First-principles data

Crystal, Functional, Result
CHCHCH adsorbate on a Ni/Si-terminated NiSi(010) slab (bulk axes b < a < c), rev-vdW-DF2, shortest C–Si bond length between adsorbate and surface 1.88 Å; shortest C–Ni bond length between adsorbate and surface 2.11 Å; max. C-H bond length (adsorbate) 1.11 Å; maximum C-C bond length within the adsorbate 1.50 Å
CCHN* on Co/Si-terminated CoSi2(110), rev-vdW-DF2, shortest C–Si bond length between adsorbate and surface 1.84 Å; shortest C–Co bond length between adsorbate and surface 1.89 Å; shortest N–Si bond length between adsorbate and surface 1.81 Å; intra-adsorbate C–C bond length 1.38 Å; d(C–H) in the adsorbate 1.10 Å; d(C–N) in the adsorbate 1.38 Å